DFT results

| Compound | Space group | System | Functional | V/N [Å^3/atom] |
|---|---|---|---|---|
| TiNbPt2Si2 | P21/c | superlattice period 2 + 2 | r²SCAN | 15.0 |